At the ωB97M-V/SMD//B3LYP-D4 level, the 2nd TS of Al-As scission in AlAs wet etching (etchant HBr, water solvent, cluster model AlCl₂(H₂O)-AsH₂) (3 further explicit waters, etchant at 1 mol/L, its parts already together, direct path with no adduct; at this point: Al-Br forms and Al-As breaks) shows an intrinsic atomic orbital charge on the central Al of 1.19 e, an intrinsic atomic orbital charge on the leaving As of 0.10 e and a Al-Br Wiberg bond order (forming bond) of 0.12.